DFT results

Within RPA@r2SCAN, Ba2SrCaO8 (Immm) (remark: doubtful: the cell and its end members may not have kept one structure) is found to have an energy of mixing from BaSrO4 and BaCaO4 in the Cmmm structure of -1.953 meV/atom.